At the r2SCAN level, tetragonal LiTcRu2Si2 (lithium technetium ruthenium silicide) (space group I4/mmm) shows a density of 8.14 g/cm³, a cohesive energy of 5.36 eV/atom and a states at Fermi level of 0.544 per eV per atom.

According to r2SCAN, ThMnNi4 (space group Cmmm) has a density of 9.99 g/cm³, an energy above competing phases of -16 meV/atom, a cohesive energy of 5.00 eV/atom and a states at Fermi level of 0.48 per eV per atom.

At the PBE level, monoclinic Ta2Ir7B (tantalum iridium boride) (space group C2/m) shows a density of 20.00 g/cm³, an energy above competing phases of 43 meV/atom, a cohesive energy of 7.94 eV/atom and a states at Fermi level of 0.35 per eV per atom.

According to r2SCAN, hexagonal intermetallic Sc3IrPt2Sn3 (space group P-62m) has a density of 10.27 g/cm³, an energy above competing phases of -13 meV/atom, a cohesive energy of 5.52 eV/atom and a states at Fermi level of 0.32 per eV per atom.

At the r²SCAN+rVV10 level, monoclinic In5S5Cl (space group P2_1/m) shows a density of 4.88 g/cm³, an energy above competing phases of 0 meV/atom and a cohesive energy of 3.53 eV/atom.

According to r²SCAN+rVV10, hexagonal CsSi2O3N (space group P6_322) has a density of 3.87 g/cm³, an energy above competing phases of 78 meV/atom and a cohesive energy of 5.79 eV/atom.

At the r²SCAN+U level, tetragonal AlLi2BO4 (space group I-4) shows a density of 2.79 g/cm³ and an energy above competing phases of 41 meV/atom.

According to r²SCAN+D4, tolbachite (CuCl2) (space group C2/m) has a density of 3.44 g/cm³ and an energy above competing phases of -154 meV/atom. Experimentally, CuCl2 (C2/m) has a density of 3.386 g/cm³ (anhydrous).